DFT results

Task: estimate the r2SCAN on HSE06 geometries result for Mg substituting for Zr complexed with N substituting for O in baddeleyite (ZrO₂) (charge 0, spin 1/2, on the O site with 3 Zr at a mean 2.09 Å, about C1 symmetry, nucleus: Zr with 7 O at 2.06 to 2.28 Å, 3.02 Å from the atom with the most spin).
Answer: ⁹¹Zr nuclear quadrupole coupling constant (NQCC) 33.7 MHz and Voronoi atomic spin population ρ 0.009 electrons